1. second transition state in the aqueous cleavage of the Ga-O bond of Ga(OH)2(H2O)-OIn(OH)2(H2O) (a cluster model of an oxide of In, Ga, Zn or Sn, such as IGZO or ITO) by H2O2 (keeping its O-O bond), 3 further explicit waters, etchant at 1 mol/L, a path on which the metal first binds the new group; at this point: Ga-O breaks: ωB97M-V/SMD//B3LYP-D4 Wiberg bond order between the central Ga and the leaving O 0.13